First-principles data

| crystal | symmetry | system | functional | remark | E_surf [J/m²] |
|---|---|---|---|---|---|
| (11-20) hexagonal MoP surface | P-6m2, no. 187 | film thickness 9.6 Å | DFT-PBEsol | - | 2.7 |
| (0 1 0) monoclinic ScAl2In3N6 surface | C2/m, no. 12 | film thickness 4.7 Å | vdW-DF2 | doubtful: it includes the strain energy of another functional's geometry | 1.7 |
| NiSi2 | P-3m1 | (11-20) surface, 7.1 Å film | DFT-PBEsol | - | 1.3 |
| (1 1 0) tetragonal Ti2CoAl3 surface | P4mm, no. 99 | film thickness 8.2 Å | DFT-PBEsol | - | 1.8 |
| RhCoAs | Pnma | (010) surface, 3.8 Å film | DFT-PBE | - | 1.4 |
| (0 0 1) orthorhombic AuGa surface | Pnma, no. 62 | film thickness 6.3 Å | DFT-PBEsol | - | 1.0 |
| IrCoGeSi | P21 | (100) surface, 9.3 Å film | DFT-PBEsol | doubtful: it includes the strain energy of another functional's geometry | 1.9 |
| (0 1 0) monoclinic PbBi surface | P2_1/m, no. 11 | film thickness 4.5 Å | DFT-PBEsol | - | 0.3 |
| (1 1 0) monoclinic W5Re2 surface | C2/m, no. 12 | film thickness 4.3 Å | EAM (force field) | - | 2.6 |
| (1 1 0) rutile SnO2 surface | P4_2/mnm, no. 136 | film thickness 13.5 Å | DFT (r2SCAN) | - | 1.3 |
| (11-20) rhombohedral ordered In0.5Ga0.5N surface | R3m, no. 160 | film thickness 10.1 Å | PET-MAD-S 1.6 (machine-learned potential) | - | 1.4 |
| (1 1 0) cubic Mg2AuCd surface | Fm-3m, no. 225 | film thickness 4.7 Å | DFT-PBEsol | - | 0.8 |